DFT results

Tl6Se2S (No. 157); HSE06+D3; calculated bandgap: 1.1 eV
InVO4-III; HSE; calculated bandgap: 4.7 eV
SrO2 (No. 5); r²SCAN; calculated bandgap: 0.7 eV
Sc2HfS5 (No. 12); r²SCAN+rVV10; calculated bandgap: 1.3 eV
W26S53 (No. 1); r²SCAN+D4; calculated bandgap: 1.4 eV
InGa2AlO6 (No. 14); r²SCAN; calculated bandgap: 2.9 eV
Ba3Cu2O5 (No. 17); r²SCAN; calculated bandgap: 1.3 eV
BaGa4O7 (No. 6); r²SCAN; calculated bandgap: 3.4 eV
CF4 (I-43m); HSE; calculated bandgap: 11.6 eV
RhTl3H6 (No. 166), non-spin-polarized; r²SCAN; calculated bandgap: 1.5 eV
RaBa4SrIn4NOF25 (Pm); r²SCAN; calculated bandgap: 1.6 eV
LaYTa2O8 (No. 5); evGW0; calculated bandgap: 6.6 eV
CaIr2O5 (Pnnm); r²SCAN; calculated bandgap: 0.0 eV
CuHg3AlO5 (No. 2); r²SCAN+rVV10; calculated bandgap: 1.1 eV
InAsSe3 (No. 62); r²SCAN+rVV10; calculated bandgap: 0.5 eV
Rb2LaF5 (No. 62); PBE0; calculated bandgap: 9.3 eV